DFT results

compound, symmetry, functional, energy separation ΔE to the next valence band [eV]
Ag2TaNbO6, P21212, r²SCAN, 0.00
ordered LiSr0.5Ca0.5Cl3, "R3, No. 146", r2SCAN+rVV10, 0.02
Tb5Dy3N8, "R-3m, No. 166", r²SCAN, 0.00
C12H14Cl2N2O8, "P-1, No. 2", r2SCAN+rVV10, 0.00
KSc2InS4, "P-6m2, No. 187", r²SCAN, 0.68
Nb3Sb3O13, Cm, r²SCAN, 0.30
quartz-type BAsO4, -, r²SCAN, 0.00
Dy4O4(BO3)Cl, P21/c, r²SCAN, 0.00
Rb3SmTb2Te6, "C2/m, No. 12", r2SCAN+rVV10, 0.00
NaSbS2, "C2/m, No. 12", r²SCAN, 0.19
KGeBrF2, "P21/m, No. 11", r2SCAN+rVV10, 0.00
Al2TeS2, "I41md, No. 109", r2SCAN+rVV10, 0.02
Ho3AuO6, "P-1, No. 2", r²SCAN, 0.25
HgAsP, P3m1, r2SCAN+rVV10, 0.93
LaBi3Te6, "P21/m, No. 11", r2SCAN+rVV10, 0.18
BaSrCaWO6, P-1, r²SCAN, 0.00
LiGa(PO4)F, P-1, r²SCAN, 0.15
RaCN2, "R-3m, No. 166", r²SCAN, 0.00
C8H18N2O4, "C2/m, No. 12", r2SCAN+rVV10, 0.07
KYbBr3, "Cm, No. 8", r2SCAN+rVV10, 0.00
KPbTbBr6, "P-31c, No. 163", r2SCAN+rVV10, 0.00
C18H15Cl2NO3, P-1, r2SCAN+rVV10, 0.12
Pb4TeSe3, Cmmm, r2SCAN+rVV10, 0.03
Ac2CuP2O, "C2/m, No. 12", r²SCAN, 0.40
chalcopyrite AgAlS2, I-42d, r²SCAN, 0.23
SrBiO3, "R3, No. 146", r²SCAN, 0.99
Ra2OsO6, "Fm-3m, No. 225", r²SCAN, 0.00
C4H10Bi, P21/c, r2SCAN+rVV10, 0.43
Ca3SiO5, "Cm, No. 8", r²SCAN, 0.00
SrCaCdO2Cl2, "Cm, No. 8", r²SCAN, 0.06
Mg2VN3, C2/c, r²SCAN, 0.74
Ba2Ag2ThSe5, C2/m, r2SCAN+rVV10, 0.09